Calculated properties

crystal; space group; system; functional; result
AlWMo; I4mm; -; SCAN; "D(E) averaged from about 0.2 eV below to about 0.2 eV above EF 0.737 states/eV per atom; ⟨vF⟩ 3.765 10⁵ m/s"
hexagonal close-packed ruthenium; -; +0.5% biaxial strain parallel to (0001); GGA-PBE; "D(E) averaged from about 0.2 eV below to about 0.2 eV above EF 0.776 states/eV per atom; ⟨vF⟩ 6.979 10⁵ m/s"
Sr2TiIrO6; I4/m; -; revPBE; D(E) averaged from about 0.2 eV below to about 0.2 eV above EF 0.465 states/eV per atom
PbGe; P63mc; at the lattice parameters of SnGe; GGA-PBE; D(E) averaged from about 0.2 eV below to about 0.2 eV above EF 0.121 states/eV per atom